DFT results

r²SCAN run on non-crystalline InGaZnO4, In atom (bonded to 6 O; 3.88 Å from the defect) at an O vacancy holding one H (charge +1; as H on metal; the missing O was bonded to 2 In and 1 Zn; nearest metals In at 2.0 Å, In at 2.2 Å, Zn at 2.6 Å, Ga at 3.4 Å and Ga at 3.6 Å) (remark: not checked against measurements; a learned potential made the glass; includes a lasting rearrangement of the glass; without the cell's charged background, about 0.2 eV higher per unit of positive charge; with the core hole its sign may differ) finished: initial-state In 1s core-level binding energy shift relative to the In average in the defect-free film = 0.02 eV, initial-state In 1s core-level shift (CLS) from the same atom's binding energy in the pristine structure = 0.08 eV